Calculated properties

[RPBE] palladium monoselenide in P42/m, no. 84: density of states within about 0.4 eV of the Fermi energy = 0.206 states/eV per atom
[PBE+U] cesium thallium vanadium fluoride CsTl2VF6 in R-3, no. 148: a = 6.231 Å, lattice parameter c = 40.64 Å
[MACE-MPA-0 (machine-learned potential)] scandium cobalt germanide Sc3Co2Ge3 in Cmcm, no. 63, +2% biaxial strain in the (001) plane, other dimensions held: E(ε) − E(0) = 9.743 meV per atom, half-trace of the in-plane stress tensor (compression negative) = 4.506 GPa
[GGA-PBEsol] Li2SrNb2O7 in Cmcm, -1.5% uniaxial strain along [010]: E(ε) − E(0) = 1.942 meV per atom, uniaxial stress (tension positive) = -3.385 GPa
[PBE+U] corundum-type chromium sesquioxide, +2% biaxial strain in the (10-10) plane: maximum local spin moment = 2.818 μ_B; vs experiment: unstrained Cr2O3 (corundum, R-3c): ordered moment 2.76 μB (for Cr)
[r²SCAN] hafnium zirconium vanadium nitride HfZr6VN8 in P2/m, no. 10: density of states within about 0.4 eV of the Fermi energy = 0.285 states/eV per atom, spin polarization near the Fermi level = 1.57 %, maximum local spin moment = 2.049 μ_B
[GGA-PBE] Ti3NbO8 in P2/m, -3% biaxial strain in the (100) plane: calculated E_gap = 0.0 eV
[GGA-PBEsol] AlScCO in P63mc, no. 186: minimum optical phonon frequency ω_min at the Γ point (imaginary modes negative) = 121.6 cm^-1
[r²SCAN] lutetium nickel borocarbide in I4/mmm, no. 139, at 2 GPa: density of states within about 0.2 eV of the Fermi energy = 0.469 states/eV per atom
[LDA] CoNiAl2 in P4/mmm, at 4 GPa: density of states within about 0.2 eV of the Fermi energy = 0.533 states/eV per atom, average band velocity magnitude at EF = 4.024 10⁵ m/s
[PW91] intermetallic NiCuAl2 in P4/mmm, no. 123: density of states within about 0.2 eV of the Fermi energy = 0.225 states/eV per atom, average band velocity magnitude at EF = 9.306 10⁵ m/s
[GGA-PBE] niobium vanadium oxide NbVO4 in I41md, no. 109, -1.5% uniaxial strain along [001]: calculated E_gap = 0.0 eV